First-principles data

MFM capacitor at V = 0 (film: Pca21 Hf₀.₅Zr₀.₅O₂ (001), both electrodes: Au (110)), 8 cation planes thick, ordered alloy, fcc Au strained to fit the film, abrupt single-domain model, polarization counted from cubic fluorite, at the interface that the polarization points away from by r2SCAN+rVV10 (remark: not checked against measurements; the electrode is strained by up to 6.0%; an electrode reconstructed; the film reconstructed here) => number of contacts from film O to electrode Au, normalized by interface area 7.6 per nm², shortest O(film)–Au(electrode) distance 2.12 Å, interatomic distance averaged over O(film)···Au(electrode) contacts 2.21 Å, number of contacts from film Zr to electrode Au, normalized by interface area 3.8 per nm², shortest Zr(film)–Au(electrode) distance 3.20 Å, interatomic distance averaged over Zr(film)···Au(electrode) contacts 3.41 Å